Simulation summary

[LDA] trigonal CsKSeF6 (No. 149), neutral native cesium interstitial (Cs_i), 27-atom supercell, referenced to the pure elements (remark: doubtful: it includes the strain energy of another functional's geometry): E_f = -0.51 eV
[BEEF-vdW] SnPt3S2Se6, neutral selenium vacancy defect (Vac_Se) (site 6 of 6) in a sheet, 36-atom supercell, referenced to the pure elements (remark: doubtful: it includes the strain energy of another functional's geometry): E_f = 1.59 eV
[PET-OMAD-S (machine-learned potential)] tetragonal Zr2PbO2 (No. 139), neutral boron interstitial defect (B_i), 25-atom supercell, referenced to the pure elements: E_f = 1.12 eV
[PBEsol] monoclinic Hf4S3Se4Te (No. 6), neutral sulfur vacancy defect (Vac_S) (site 2 of 3), 24-atom supercell, referenced to the pure elements (remark: doubtful: it includes the strain energy of another functional's geometry): E_f = 4.17 eV
[optB88-vdW] triclinic MgPd3P (No. 2), neutral palladium antisite on the phosphorus site (Pd_P), 30-atom supercell, referenced to the pure elements (remark: doubtful: it includes the strain energy of another functional's geometry): E_f = 1.49 eV
[SevenNet-0 (machine-learned potential)] tetragonal AgCu2Zn3 (No. 123), neutral silver antisite on the zinc site (Ag_Zn) (14-fold site), 24-atom supercell, referenced to the pure elements: E_f = 0.35 eV
[r²SCAN] Y2Au4Zn5 (Fmmm), neutral Au-on-Zn antisite (site 3 of 3), 33-atom cell, from the pure elements: E_f = 0.29 eV
[LDA] ZnTiF6 (Fm-3m), neutral Zn vacancy, 32-atom cell, from the pure elements (remark: doubtful: it includes the strain energy of another functional's geometry): E_f = 10.25 eV
[r2SCAN+SOC] tetragonal Pt6PdSn (No. 123), neutral palladium vacancy defect (Vac_Pd), 32-atom supercell, referenced to the pure elements (remark: doubtful: it includes the strain energy of another functional's geometry): E_f = 0.95 eV
[WC] ZnV2O4 (R3m), neutral O vacancy (site 2 of 4), 28-atom cell, from the pure elements (remark: doubtful: it includes the strain energy of another functional's geometry): E_f = 5.93 eV
[PBEsol] tetragonal MgCd6ZnSe8 (No. 119), neutral oxygen interstitial defect (O_i), 32-atom supercell, referenced to the pure elements: E_f = -0.30 eV
[PET-OMat-S (machine-learned potential)] TaNbMoMn (F-43m), neutral Mn-on-Mo antisite, 32-atom cell, from the pure elements: E_f = -0.15 eV